{"formula": "a free-standing (101) film of 10 cation layers cut from tetragonal (P42/nmc) Hf0.5Zr0.5O2", "case": "indexed on a 3.6 × 3.6 × 5.2 Å cell, Hf and Zr in alternate planes, bare", "xc": "r2SCAN+rVV10", "remark": "not checked against measurements", "cation layer 1 effective coordination number (layers numbered from the surface, mean of top and bottom)": 6.1, "cation layer 2 effective coordination number (layers numbered from the surface, mean of top and bottom)": 7.0, "cation layer 3 effective coordination number (layers numbered from the surface, mean of top and bottom)": 6.8, "cation layer 4 effective coordination number (layers numbered from the surface, mean of top and bottom)": 6.8, "cation layer 5 effective coordination number (layers numbered from the surface, mean of top and bottom)": 6.7}